Calculated properties

## cubic Zn₄Te₃S in P4̄3m, cubic, biaxially strained by -2.4% in the (001) plane, cell otherwise fixed
GGA-PBEsol results
mean nearest-neighbor separation: 2.429 Å
minimum distance from Te to its nearest neighbors: 2.571 Å
d_max from Te to its first coordination shell: 2.573 Å

## trigonal TiNbC in P3m1, trigonal, biaxially strained by -1.5% in the (0001) plane, cell otherwise fixed
GGA-PBE results
mean nearest-neighbor separation: 2.136 Å
minimum distance from C to its nearest neighbors: 2.116 Å
d_max from C to its first coordination shell: 2.174 Å

## orthorhombic HfZr₃O₈ in Pmm2, orthorhombic, biaxially strained by +1.5% in the (010) plane, cell otherwise fixed
GGA-PBE results
mean nearest-neighbor separation: 2.074 Å
minimum distance from Hf to its nearest neighbors: 2.068 Å
d_max from Hf to its first coordination shell: 2.078 Å

## WC-type MoN in P6̄m2, hexagonal, biaxially strained by -3% in the (101̄0) plane, cell otherwise fixed
GGA-PBEsol results
mean nearest-neighbor separation: 2.114 Å
minimum distance from N to its nearest neighbors: 2.114 Å
d_max from N to its first coordination shell: 2.132 Å

## cubic GaPt₇ in Fm3̄m, cubic, using the LiPt₇ cell parameters
GGA-PBEsol results
mean nearest-neighbor separation: 2.738 Å
average distance from the Ga site to its 12 nearest neighbors: 2.738 Å

## monoclinic Co₃Ni₂Si₁₀ in C2/m, monoclinic, +2.25% shear deformation between [010] and [001]
DFT-LDA results
mean nearest-neighbor separation: 2.275 Å
minimum distance from Co to its nearest neighbors: 2.262 Å
d_max from Co to its first coordination shell: 2.315 Å

## trigonal Sn₃Si₃C₄Ge₂ in P3m1, trigonal, -4.5% strain along [11̄00], no Poisson relaxation
rev-vdW-DF2 results
mean nearest-neighbor separation: 2.104 Å
minimum distance from C to its nearest neighbors: 1.876 Å
d_max from C to its first coordination shell: 2.164 Å

## GaAl2N3 in P3m1, on the lattice of InAl2N3
GGA-PBEsol results
mean nearest-neighbor separation: 1.976 Å
average distance from the Ga site to its 4 nearest neighbors: 2.011 Å